Computed values

Within LAK on r2SCAN geometries, an O atom (neighbours Zn at 1.90 Å (which has 4 O), In at 2.00 Å (3 O), In at 2.07 Å (5 O); 3.54 Å from the defect) at an O vacancy holding one H (charge 0; as H on metal; the missing O was bonded to 1 In and 3 Zn; nearest metals Zn at 1.9 Å, Zn at 2.1 Å, Zn at 2.3 Å, In at 2.5 Å and Ga at 3.7 Å) in amorphous InGaZnO$_{4}$ quenched at 270 K/ps (remark: a learned potential made the glass; the structure isn't a minimum in HSE06; this form is never the stable one in HSE06) is found to have a s-like net spin within the atom's PAW radius of 0.006 electrons and a n$_{p}$↑ − n$_{p}$↓ within the atomic PAW sphere of 0.060 electrons.